MnFeIrAl [R3m] by r²SCAN (remark: doubtful: the run may have ended in a false, metastable or unconverged electronic or spin state) => spin polarization ratio near the Fermi energy -25.75 %
tantalum manganese germanide (TaMn₂Ge) [P4/mmm] by GGA-PBEsol (remark: doubtful: the average over energy may be far from the value at the Fermi level itself, and can even change the other way) => spin polarization ratio near the Fermi energy -47.17 %
hafnium chromium nitride (HfCrN) [P4/nmm], Fe-on-Cr substitution, 1 of 8 replaced by r²SCAN (remark: doubtful) => spin polarization ratio near the Fermi energy -3.96 %, largest atomic spin magnetic moment 2.375 μ_B
BaAg2IrF8 [P2/m] by r²SCAN => spin polarization ratio near the Fermi energy -53.94 %, largest atomic spin magnetic moment 0.550 μ_B